crystal, space group, system, functional, result
CaMn2O8, P-3m1, -, r2SCAN+D3(BJ), enthalpy of formation -1.6 eV/atom
Ga4C3, R-3m, -1.6% biaxial strain in the (0001) plane, PET-OMat-S (machine-learned potential), V/N 12 A^3/atom